DFT results

When Sn at the Σ7 (321)[-111] symmetric tilt grain boundary in bcc Mo (area per solute atom of 0.93 nm²) is calculated with r²SCAN (remark: not checked against measurements), the energy change on moving the solute from a substitutional site in bulk Mo to the free-surface site where cleavage leaves it is -2.12 eV.